Computed values

compound, symmetry, functional, result
NpO2, Fm-3m, r2SCAN and HSE06, electronic permittivity 5.10; ionic permittivity 14.3; refractive index 2.26; birefringence 0.000; reflectance below the gap 0.149; electronic polarisability 5.52 Å³ per formula unit
ZrO(SeO4), C2/c, DFT (r2SCAN), electronic permittivity 3.43; refractive index 1.85; birefringence 0.279; reflectance below the gap 0.089; electronic polarisability 11.1 Å³ per formula unit; highest polar longitudinal frequency 1004 cm-1
Sc2Se3, R-3, DFT (r2SCAN), electronic permittivity 8.32; ionic permittivity 12.2; refractive index 2.88; birefringence 0.113; reflectance below the gap 0.235; electronic polarisability 20.9 Å³ per formula unit
LiB13C2, Imma, DFT (r2SCAN), electronic permittivity 6.67; ionic permittivity 6.24; refractive index 2.58; birefringence 0.102; reflectance below the gap 0.195; electronic polarisability 19.2 Å³ per formula unit
Gd2V2O7, Fd-3m, hybrid DFT (HSE06), electronic permittivity 5.63; refractive index 2.37; birefringence 0.000; reflectance below the gap 0.166; electronic polarisability 18.6 Å³ per formula unit
Mg2Zn3SeS4, I-4m2, hybrid DFT (HSE06), electronic permittivity 4.65; refractive index 2.16; birefringence 0.024; reflectance below the gap 0.134; electronic polarisability 28.0 Å³ per formula unit
dicalcium manganate, I4_1/acd, r2SCAN+U and HSE06, electronic permittivity 4.91; ionic permittivity 16.7; refractive index 2.22; birefringence 0.046; reflectance below the gap 0.143; electronic polarisability 10.9 Å³ per formula unit
Li2GeVO5, P4/nmm, r2SCAN+U and HSE06, electronic permittivity 3.32; ionic permittivity 11.4; refractive index 1.82; birefringence 0.072; reflectance below the gap 0.085; electronic polarisability 9.94 Å³ per formula unit